Compound & Space group & Case & Functional & Remark & DFT-RPBE CO adsorption energy [eV] \\
\hline
MgCuGa2 & P4/mmm & (102) surface & RPBE & relaxed again to a volume 9% larger than its try's & -0.25 \\
o-Ni4B3 & - & (013) slab & RPBE & - & -1.34 \\
RhPdCu2ZnAl3 & R3m & - & RPBE & - & -1.23 \\
LaYPd2As2O2 & P4mm & slab: large & RPBE & - & -0.49 \\
Ti9MoN10 & P4/m & (001) surface & RPBE & - & -1.47 \\
CrPt5Si & P4/mmm & (001) surface & RPBE & - & -1.02 \\
Y26Ni5Co9Si13I25 & R3 & (0001) slab & RPBE & - & -1.49 \\
Zr7C3Te6 & P-31m & (0001) slab & RPBE & - & -1.20 \\
Ni2SnSb & P-6m2 & (11-22) surface & RPBE & - & -1.09 \\
Ni2ZnSn2 & P-3m1 & (0001) slab & RPBE & - & -0.61 \\
Nb4N5 & I-4m2 & (001) slab, slab: large & RPBE & - & -0.46 \\
CuPtO2 & Pmmm & (101) slab & RPBE & - & -0.58 \\